DFT-r2SCAN run on Hf₃VC₂As₂ (P3m1) finished: resistivity × MFP, worst axis = 53.0 ×10⁻¹⁶ Ω m²